Relaxed structures from a DFT study of the aqueous cleavage of the Si-H bond of SiH(SiH3)F-H (a cluster model of silicon) by HF; 3 further explicit waters

They can include metastable forms and fragments. Learned potentials proposed many of the starting structures.

The reactants' complex (2 F, 12 H, 3 O and 2 Si atoms, singlet), relaxed in B3LYP-D4 in a continuum of water:
19
pbc="F F F"
F 2.222 3.119 1.418
Si 1.207 1.81 1.275
Si 1.677 0.904 -0.84
H 1.598 0.978 2.433
F -1.852 -2.116 -1.78
O -0.385 -0.248 1.167
O -0.1 -2.582 -0.174
O -2.524 0.233 -0.42
H -0.128 2.425 1.428
H 2.289 -0.443 -0.701
H 2.629 1.776 -1.581
H 0.434 0.778 -1.643
H -1.207 -0.004 0.662
H -1.095 -2.339 -1.137
H -0.676 -0.398 2.08
H 0.779 -2.63 -0.584
H -0.093 -1.762 0.391
H -2.385 1.021 -0.967
H -2.39 -0.524 -1.028

The products' complex (2 F, 12 H, 3 O and 2 Si atoms, singlet), relaxed in B3LYP-D4 in a continuum of water:
19
pbc="F F F"
F -2.421 1.731 -0.844
Si -1.752 0.259 -0.421
Si -0.188 0.007 -2.147
H 1.063 2.644 -0.262
F -1.174 0.768 1.033
O -0.97 -1.693 0.171
O 1.486 -1.835 1.156
O 1.523 0.768 1.988
H -3.008 -0.497 -0.299
H -0.09 1.233 -2.978
H 1.152 -0.309 -1.589
H -0.616 -1.121 -3.017
H 0.589 0.937 1.771
H 0.648 3.02 -0.777
H -0.038 -1.768 0.54
H -1.546 -2.166 0.794
H 1.618 -0.909 1.481
H 1.582 0.885 2.949
H 2.141 -1.954 0.45

An intermediate (2 F, 12 H, 3 O and 2 Si atoms, singlet), relaxed in B3LYP-D4 in a continuum of water:
19
pbc="F F F"
F -1.477 -3.23 -1.838
Si -0.776 -2.19 -0.638
Si -0.628 -0.285 -2.015
H 0.413 -3.057 -0.446
F 0.004 -1.065 0.725
O -1.159 1.074 1.743
O 0.886 2.412 1.209
O 2.228 0.369 0.641
H -1.918 -2.34 0.297
H -1.343 0.874 -1.408
H -1.188 -0.482 -3.382
H 0.793 0.135 -2.181
H 1.476 -0.276 0.623
H -0.83 0.195 1.422
H -1.302 0.974 2.697
H 0.724 2.974 0.43
H -0.021 1.929 1.461
H 2.596 0.366 -0.257
H 1.522 1.623 0.918
